{"compound": "WC-type TaC", "method": "r2SCAN+rVV10", "calculated E_gap [eV]": 0.00}
{"compound": "monoclinic Cd3PbSe4", "space_group": "Cm, no. 8", "method": "LDA", "shortest Cd–neighbor distance in the first coordination shell [Å]": 2.565, "longest Cd bond length in the first coordination shell [Å]": 2.793}
{"compound": "LiY2Zn8In", "space_group": "Pmmm", "method": "vdW-DF-C09", "DOS near EF (about ±0.4 eV) [states/eV per atom]": 0.447}
{"compound": "orthorhombic W3NbS8", "space_group": "Pmm2, no. 25", "method": "GFN1-xTB (tight binding)", "mean atomic volume [Å³/atom]": 16.9}
{"compound": "perovskite MgKF3", "space_group": "Pm-3m, no. 221", "lab value": "bulk modulus = 75.6 GPa (perovskite, single crystal, 298 K, adiabatic, ultrasonic pulse)", "method": "PET-OMat-S (machine-learned potential)", "bulk modulus B [GPa]": 67}
{"compound": "cubic TiZrCaPbO6", "space_group": "F-43m, no. 216", "method": "PBE", "enthalpy of formation [eV per atom]": -2.71}
{"compound": "tetragonal ordered Sc0.5Ga0.5N", "space_group": "P4/mmm, no. 123", "method": "LDA", "bulk modulus B [GPa]": 224}
{"compound": "Ti2W3", "space_group": "Fmmm", "method": "PBE", "calculated E_gap [eV]": 0.00}
{"compound": "rhombohedral AgLaO2", "space_group": "R-3m, no. 166", "method": "PBE", "calculated min. direct gap [eV]": 3.164}
{"compound": "orthorhombic InCuAg2", "space_group": "Pmm2, no. 25", "method": "PBE", "mean atomic volume [Å³/atom]": 17.5}
{"compound": "Ge2CSe6", "space_group": "C222", "method": "MACE-MPA-0 (machine-learned potential)", "remark": "doubtful: it relaxed to a cell whose proportions differ from the given one's by over 8%; without LO-TO splitting", "highest Γ-point phonon frequency [cm^-1]": 398}
{"compound": "MgZnAl4S8", "space_group": "F-43m", "system": "on the lattice of MgZnAl4Se8", "method": "SCAN", "calculated min. direct gap [eV]": 2.489}
{"compound": "BaB6", "space_group": "Pm-3m", "system": "-3.6% biaxial strain in the (110) plane", "method": "PBE+D3(BJ)", "remark": "without LO-TO splitting", "highest Γ-point phonon frequency [cm^-1]": 1228}
{"compound": "cubic ReMo", "space_group": "Pm-3m, no. 221", "system": "under 16 GPa pressure", "method": "PBE", "DOS near EF (about ±0.2 eV) [states/eV per atom]": 0.907, "average vF [10⁵ m/s]": 6.451}
{"compound": "trigonal HgPb2S3", "space_group": "P-3m1, no. 164", "method": "LDA", "enthalpy of formation [eV per atom]": -0.55}
{"compound": "orthorhombic GeHfO3", "space_group": "Amm2, no. 38", "method": "PET-OMat-S (machine-learned potential)", "minimum optical phonon frequency ω_min at the Γ point (imaginary modes negative) [cm^-1]": -217.4}